CsRbGa2S4 (C2) | DFT (PBE) | energy of mixing from CsGaS2 and RbGaS2 in the C2/c structure: 3.685 meV/atom